First-principles data

Within r²SCAN, Na4P3 (Cmcm) is found to have a highest phonon frequency of 480 cm-1, a mean phonon frequency of 182 cm-1, a Debye temperature of the mean phonon frequency of 349 K, a widest phonon gap of 128 cm-1, a zero point energy of 33.9 meV/atom and an isochoric specific heat at 298 K of 0.875 J/(g K). Within r²SCAN+U, ZrMoO4 (C2/m) (at 600 K) is found to have a lattice thermal conductivity (a) of 7.4 W/(m K), a lattice thermal conductivity (b) of 8.0 W/(m K) and a lattice thermal conductivity (c) of 13 W/(m K).